compound; space group; case; theory; result
Zn5Se4S(11-20) slab; R3m; -; r2SCAN+rVV10; surface energy σ 0.56 J/m2
(C4H4N2)(C2I2); P-1; (021) surface; r2SCAN+rVV10; surface energy σ 0.17 J/m2
VMg3O4; P2/c; -; r2SCAN+U; "mass per unit volume 4.11 g/cm3; energy relative to the most stable decomposition products 4 meV per atom"
TaCuCs2Se4; Fddd; -; HSE06 hybrid DFT; calculated minimum direct band gap 3.21 eV
TaGd3O7; Cmcm; -; HSE06 hybrid DFT; calculated minimum direct band gap 4.90 eV
In2Bi2Te5; P-3m1; -; vdW-DF-cx; "mass per unit volume 7.44 g/cm3; energy relative to the most stable decomposition products 50 meV per atom; DOS at EF 0.46 per eV per atom"
zinc blende AlP; F-43m; -; r2SCAN+rVV10; average volume per atom 20.5 Å³/atom
Lu2BaTe4; Pnma; -; GGA-PBEsol; net spin moment 0.00 Bohr magnetons per atom